First-principles data

Calculations on Ca2Zn2In in C2/m with r²SCAN yield an unscreened Drude plasma frequency ħω_p of 3.75 eV, a smallest eigenvalue of the unscreened plasma frequency tensor of 2.96 eV, a lowest plasmon excitation energy of 10.92 eV, a localised surface plasmon Q factor (−ε1/ε2) for 633 nm light of 0.61, a solar-weighted absorptance of an optically thick sample of 35 % and a luminous transmittance of a 10 nm thick film of 33 %.
With r²SCAN+rVV10, we obtain for Ba7Al4Sb9 in Pmmn an elastic modulus c44 of 9.2 GPa, an elastic modulus c55 of 19.4 GPa and an elastic modulus c66 of 23.5 GPa.
With r²SCAN, we obtain for LiCa2PuO6 in P21/c an electron band mass of 8.40 m_e.
With r²SCAN, we obtain for Sc3AgGa2 in P4/mmm a main component Vzz of the EFG tensor at Ag of 1.07 ×10²¹ V/m², a η of the EFG at Ag of 0.00, a main component Vzz of the EFG tensor at Ga of -1.89 ×10²¹ V/m², a η of the EFG at Ga of 0.00, a size of the Ga NMR quadrupolar coupling CQ of 7.82 MHz and a highest ν_NQR(Ga) of 3.91 MHz.
With r²SCAN+rVV10, we obtain for Li2HgGa2Br6 in P-1 an E_above_hull of 113 meV atom⁻¹, an energy of cohesion of 2.73 eV/atom, a ρ_calc of 3.96 g/cc and a formation energy with SOC of -0.993 eV/atom.
With r²SCAN, we obtain for Sc4Rh12P in Im-3m a 3d orbital population per Sc atom (occupied states) of 1.8, a mean energy of the filled scandium 3d states measured from the Fermi level of -2.42 eV, a 4d orbital population per Rh atom (occupied states) of 8.3, a mean energy of the filled rhodium 4d states measured from the Fermi level of -2.66 eV, a 3p orbital population per P atom (occupied states) of 3.2 and a mean energy of the filled phosphorus 3p states measured from the Fermi level of -6.16 eV.
Calculations on BaNi2In3 in Cmcm with r²SCAN yield a Re(ε) at 633 nm of 1.3 and an Im(ε) at 633 nm of 15.
With r²SCAN, we obtain for copper(I) sulfide (Cu2S) in Imm2 an average atomic basin volume of copper from Bader analysis of 13.2 Å^3 and an average atomic basin volume of sulfur from Bader analysis of 19.0 Å^3.
With r²SCAN+rVV10, we obtain for the 119Sn nuclear gamma resonance (NGR) spectrum of Sn3Se4 in R-3m a mean isomer shift δ with respect to CaSnO3 or SnO2 of 2.88 mm/s.
With r²SCAN shifted to the HSE06 gap, we obtain for BaYMnS4 in P-1 a principal refractive index at 589 nm (axis inclined 34° to c) of 2.53, a 589 nm refractive index along an indicatrix axis inclined at 22° to b of 2.84 and a n(589 nm) at 17° from the a axis of 3.65.
With r²SCAN, we obtain for CsCl-type MgTl a g(EF) of 0.34 per eV per atom.
Calculations on Ag2BiInS4 in Pmn21 with r²SCAN+rVV10 yield an E_above_hull of 76 meV atom⁻¹, an energy of cohesion of 3.35 eV/atom, a ρ_calc of 5.57 g/cc and a formation energy with SOC of -0.331 eV/atom.
With r²SCAN, we obtain for Li4GaTaO6 in C2 an energy offset between the first and second valence bands of 0.01 eV.
With r²SCAN, we obtain for Sc2HfCo in Cmcm a 3d-projected local density of states at the Fermi level per eV per scandium atom of 0.55, a 5d-projected local density of states at the Fermi level per eV per hafnium atom of 0.72 and a 3d-projected local density of states at the Fermi level per eV per cobalt atom of 0.37.
Calculations on Mg2Ag5Al in Pbam with r²SCAN yield a reflectance at a wavelength of 450 nm of 70 %, a reflectance at a wavelength of 550 nm of 72 %, a reflectance at a wavelength of 633 nm of 71 % and a reflectance at a wavelength of 650 nm of 71 %.
Calculations on Fe5IrAl6 in Cmmm with r²SCAN yield a B0 of 153 GPa.